First-principles data

## the reaction CHCHCCHC* → CHCHCCC* + H* on Co/Si-terminated CoSi2(110)
optB88-vdW//rev-vdW-DF2 results
remark: the same calculation in rev-vdW-DF2 missed its lab check
activation energy from the adsorbed reactant: 1.16 eV

## amorphous indium gallium oxide with an atomic In:Ga ratio of 1:5, Ga atom (bonded to 5 O at 1.83 to 2.17 Å), defect-free, quenched sample 7
LAK on r²SCAN geometries results
remark: such values missed their lab check; a learned potential made the glass
NQCC C_Q for Ga-71: 20.0 MHz

## reaction Pt(CH3)2(CO)2* → Pt(CH2)(CH3)(CO)2* + H* on Si-terminated PtSi(011) (axes b < a < c) precovered with 3.8 N(CH3)2 per nm², 1.58 nm² cell
optB88-vdW//rev-vdW-DF2 results
remark: the same calculation in rev-vdW-DF2 missed its lab check on clean surfaces' barriers
activation energy from the adsorbed reactant: 1.38 eV
saddle-point energy with respect to the gaseous reactant: 0.50 eV
coverage-induced shift of the transition-state energy from its clean-surface value, both relative to the gas phase: 1.18 eV

## O vacancy with added H near the amorphous HfO₂/amorphous Al₂O₃ interface, 0.1 Å into the amorphous Al2O3 from interface 1
HISS results
remark: one site in one model; one charge is only metastable; the glass itself may hold the carrier; the same calculation in HSE06 missed its lab check
(+1/0) charge transition level above the a-HfO₂ VBM: 6.41 eV

## gas-phase ion-pair formation e⁻ + Co(NH2)(iPr-amd) → Co(iPr-amd)⁺ + NH2⁻ + e⁻, iPr-amd: N,N'-diisopropylacetamidinato
r²SCAN-D4//ωB97X-D3(BJ) results
remark: not checked against measurements
Eth (thermochemical, 0 K): 8.81 eV

## IrAl (Pm3̄m), chlorine atoms randomly occupying iridium lattice sites, 6.1 per 100 lattice sites, or 12% of the Ir sites
DFT (PBEsol) results
remark: many defects may have changed form on relaxing; not fully relaxed
typical spacing from one chlorine atom to the closest other chlorine atom: 2.77 Å
typical separation of Cl from its nearest Ir neighbour: 2.50 Å
typical separation of Cl from its nearest Al neighbour: 2.31 Å
typical spacing from one iridium atom to the closest other iridium atom: 2.96 Å
typical separation of Ir from its nearest Al neighbour: 2.53 Å
typical spacing from one aluminum atom to the closest other aluminum atom: 2.91 Å

## a-InGaZnO (In:Ga:Zn = 3:1:2), O atom (bonded to 3 In and 1 Zn; 3.29 Å from the defect) at interstitial H (charge -1; as H on metal; nearest metals Zn at 1.6 Å, Zn at 1.8 Å, Zn at 3.0 Å, Zn at 3.6 Å and Ga at 3.7 Å)
HSE06 on r²SCAN geometries results
remark: such values missed their lab check; a learned potential made the glass; usually not the lowest form at this charge; includes a lasting rearrangement of the glass
¹⁷O NMR quadrupolar coupling parameter C_Q: -1.30 MHz

## alpha-Al₂O₃ (R3̄c), substitutional Pt on the Al site, charge +2, spin 1/2, about C1 symmetry, nucleus: Al with 6 O at 1.84 to 1.97 Å, 3.35 Å from the atom with the most spin
r²SCAN on HSE06 geometries results
remark: the isotropic part lacks core polarization
²⁷Al isotropic hyperfine coupling constant: -8.60 MHz
²⁷Al anisotropic hyperfine constant b (A∥ = a + 2b): 0.45 MHz

## A-type La₂O₃, substitutional N on the O site next to substitutional Zr on the La site, charge +3, spin 1/2, on the O site with 4 La at a mean 2.39 Å, about C1 symmetry, nucleus: N with 1 O at 1.36 Å, 1 Zr at 2.25 Å and 3 La at 2.57 to 3.26 Å, part of the defect and with the most spin
PBEsol on HSE06 geometries results
¹⁴N isotropic hyperfine coupling constant: 15.0 MHz
nitrogen-14 anisotropic hyperfine parameter (A∥ − a)/2: 29.6 MHz
CQ(¹⁴N): -5.98 MHz
spin density integrated over the atom's Voronoi cell: 0.605 electrons

## a-InGaZnO (In:Ga:Zn = 2:1:2), O atom (neighbours Ga at 1.83 Å (which has 4 O), Zn at 1.97 Å (3 O), In at 2.13 Å (4 O); 2.75 Å from the defect) at an O vacancy (charge 0; the missing O was bonded to 2 In and 1 Zn; nearest metals In at 1.7 Å, In at 1.9 Å, Zn at 2.0 Å, Zn at 2.9 Å and Ga at 3.6 Å)
r²SCAN with a full core hole results
remark: such values missed their lab check; a learned potential made the glass
oxygen K-edge absorption threshold shift ΔE relative to the same atom in the absence of the defect: -0.31 eV
centre-of-gravity shift of the O K-edge absorption spectrum with respect to the same atom in the defect-free cell: -0.13 eV

## amorphous In-Ga oxide (In:Ga = 1:1), In atom (bonded to 5 O; 3.38 Å from the defect) at an O vacancy holding one H (charge -1; as H on metal; the missing O was bonded to 2 In and 2 Ga; nearest metals Ga at 2.3 Å, In at 2.3 Å, Ga at 2.5 Å, In at 2.7 Å and Ga at 2.8 Å)
DFT (r2SCAN) results
remark: not checked against measurements; a learned potential made the glass; it may ionize in a larger cell; metals trap two of the electrons, and in HSE06 such forms are almost never as stable as charge +1; without the cell's charged background, about 0.2 eV higher per unit of positive charge; with the core hole its sign may differ
initial-state In 1s core-level binding energy shift relative to the In average in the defect-free film: 0.20 eV
In 1s binding energy shift in the initial-state approximation, relative to the same atom without the defect: 0.04 eV

## rutile TiO₂ (P4₂/mnm), substitutional Cu on the Ti site, net spin 5 μB at charge +2 and 4 μB at charge +1, in a metastable form at charge +1
hybrid DFT (HSE06) results
remark: the same atoms are lower as another defect; depends on the cell's size; the host itself traps this carrier about as well
(+2/+1) thermodynamic transition level above the valence band edge: 0.36 eV
(+2/+1) thermodynamic transition level below the conduction band edge: 3.06 eV

## a-InGaZnO (In:Ga:Zn = 1:1:2), Ga atom (bonded to 4 O; 3.06 Å from the defect) at interstitial H (charge +1; as a hydroxyl; nearest metals Ga at 2.5 Å, In at 2.7 Å, Zn at 2.7 Å, Zn at 2.7 Å and Zn at 2.9 Å)
LAK on r²SCAN geometries results
remark: such values missed their lab check; a learned potential made the glass
NQCC C_Q for Ga-71: 26.5 MHz

## (111) face of bare platinum, ordered monolayer of the phosphonic acid C8H19O3P (R-PO(OH)2 → RPO3H* + ½ H2, R = octyl), 3.75 molecules per nm², 1 per cell
rev-vdW-DF2 results
remark: this kind of calculation missed its lab check
adlayer thickness from the outermost atom of the uncoated surface to that of the adsorbates, disregarding hydrogen: 9.7 Å

## wurtzite-phase Al₀.₆₇Sc₀.₃₃N(0001) layer between two molybdenum (110) contacts held at the same potential, 8 cation planes thick, ordered alloy with zigzag chains of the rarer cation, bcc Mo strained to fit the film, abrupt single-domain model, with 1/3 N removed and 1/3 O added for each outermost cation at its top interface, polarized toward the top interface
HSE06 band edges on the r²SCAN+rVV10 line-up results
remark: this method missed its lab check
electron Schottky barrier height with polarization pointing away from the interface: 1.35 eV
electron injection barrier at the electrode to which the polarization points: 1.20 eV
φBp at the interface where P points from the electrode into the film: 2.84 eV
hole injection barrier at the electrode to which the polarization points: 2.99 eV

## rutile SnO2 (P42/mnm), Ge migration by the vacancy mechanism, path: the lowest for long-range travel, on Sn's site, paired with a vacancy of Sn, charge -4
DFT (PBEsol) results
remark: depends on the cell's size; a rival form or path lies close; not checked against measurements
pressure derivative of the migration barrier, dE_m/dP: 10.3 Å³
dE_m/dε for in-plane biaxial strain, (001) plane (ε > 0 in tension): -209 meV/%
lowest (signed) strain coefficient of the migration energy among orientations, under uniaxial tension along [100]: -58 meV/%
maximum strain derivative of the migration barrier over orientations, uniaxial stress along [100] (tensile strain positive): -23 meV/%